Calculations on the initially bare amorphous InGaZnO<sub>4</sub> surface at an adsorbed HBr coverage of 3.4 nm⁻² (surface area of 1.16 nm² per cell) with r²SCAN+rVV10 (remark: a rebuilt layer, which a real surface needn't reach; from a provisional projection; one patch of a glass that a learned potential made) yield a mean ICOHP of the intact back bonds to Ga, In, Zn before the modification (surface O bonded to 1 H of the added atoms) of -5.16 eV and a mean ICOHP of the intact back bonds to Ga, In, Zn after the modification (surface O bonded to 1 H of the added atoms) of -3.69 eV.